r²SCAN predicts that CaMg15Si8 [F-43m] (temperature: 300, doping: 20) has a p-type Nv*K* at room temperature and a carrier density of 10²⁰ cm⁻³ of 9.7, a p-type PF_max (300 K, τ = 10 fs) of 26.5 μW/(cm K²), a (S²σ)_max for hole doping along the highest-PF axis (CRTA, τ = 10 fs, T = 300 K) of 26.5 μW/(cm K²) and a thermoelectric power factor (PF) anisotropy ratio, best/worst axis, with hole doping optimised for the best axis (T = 300 K) of 1.0.